Computed values

* Li3BC2 (C2/m): vdW-DF-cx depth of a free layer's highest filled level below the vacuum's 4.24 eV, step in the vacuum level across a free layer 0.00 eV, theoretical excess of a free layer's band gap over the crystal's 0.00 eV, net moment of a free layer 0 μB per nm², exfoliation energy 120.1 meV/Å²
* Cs2Cl (P-3m1): vdW-DF3-opt2 depth of a free layer's highest filled level below the vacuum's 2.53 eV, step in the vacuum level across a free layer 0.00 eV, theoretical excess of a free layer's band gap over the crystal's 0.00 eV, net moment of a free layer 0 μB per nm², exfoliation energy 16.1 meV/Å²